Calculations on hafnium nickel germanide (HfNiGe2) (space group P4/nmm, #129) with r2SCAN yield a density of 10.06 g/cm³, a mean distance to the nearest neighbour of 2.555 Å, a lattice constant a of 3.797 Å, a lattice constant c of 8.761 Å and a mean distance from the Ni site to its 4 nearest neighbours of 2.366 Å.

With r2SCAN+SOC, we obtain for intermetallic WV2Ru5 (space group Fmm2, #42) a volume of 13.8 Å³/atom.

With r2SCAN, we obtain for barium strontium magnesium arsenide (BaSrMgAs2) (space group Cmc2_1, #36) (at 0.5 gigapascals) a lowest optical phonon at the zone centre (negative if imaginary) of 63.96 cm⁻¹, a mean electronic relative permittivity of 7.746 and a long-wavelength refractive index (mean over directions) of 2.783.

With r2SCAN, we obtain for Li2Ga (space group Cmcm) (+2% uniaxial strain along [010], other dimensions held) a calculated band gap of 0.00 eV.

Experiment gives InAgSe2 (chalcopyrite, I-42d) a bulk modulus of 42 GPa. Calculations on indium silver selenide (InAgSe2) (space group P2/m, #10) with PET-OMat-S (machine-learned potential) yield a bulk modulus of 40 GPa.

Calculations on silver tin lead bromide (Ag2SnPbBr6) (space group Cm, #8) (+2% biaxial strain parallel to (001)) with r2SCAN yield a longest distance from Br to its first shell of neighbours of 3.475 Å and a strain normal to the (001) plane of -2.100 %.

With RS-DDH, we obtain for cadmium yttrium oxide (CdY2O4) (space group Cmcm, #63) a calculated smallest direct gap of 4.984 eV.

Calculations on intermetallic CoNiAgIr (space group Pmm2, #25) (+1% uniaxial deformation along [010]) with r2SCAN yield a density of states within about 0.2 eV of the Fermi level of 0.921 states/eV per atom, a mean Fermi velocity of 2.647 10⁵ m/s, a spin polarisation near the Fermi level of -55.08 %, a largest spin moment on one atom of 2.155 μB, an energy relative to the unstrained cell of 1.135 meV/atom and a uniaxial stress, positive in tension of 2.391 GPa.